Q: What does DFT-r2SCAN give for Pd$_{2}$PtSb$_{3}$ (space group P6$_{3}$22)?
A: The volume is 21 Å^3/atom.

Q: What does r2SCAN+rVV10 give for LiGe3P3 (space group I4/m)?
A: The volume is 23 Å^3/atom.

Task: estimate the DFT-HSE06 result for CuHgBeAlTe$_{4}$ (space group Pc).
Answer: calculated band-gap energy 1.8 eV

Q: What does PET-MAD, on structures that it relaxed and DFT didn't give for the (11-20) surface of Y2MgO2Se2 (space group R-3m) (remark: on (11−20), next to Mg, O and Y)?
A: The dissociative adsorption energy of H$_{2}$ with fragments on neighboring sites, relaxed and evaluated with a machine-learned potential is -0.09 eV.

Q: What does r2SCAN+U give for the (011) surface of Zn2Ni11O13 (space group Immm) (remark: may be polar)?
A: The surface formation energy is 1.4 J/m2.

Q: What does r2SCAN+rVV10 give for CsGeSe$_{2}$ (space group C2/m)?
A: The total magnetic moment per atom is 0.0 μB/atom.

Q: What does r2SCAN+U give for the Sr$_{3}$Fe$_{2}$TiO$_{8}$(100) surface (space group P4/mmm)?
A: The surface formation energy is 1.1 J/m2.

Q: What does RPBE against the same mixture give for NiP$_{3}$ (space group Im-3) (compare: mixture)?
A: The RPBE energy relative to the mixture of competing phases is -16 meV atom⁻¹.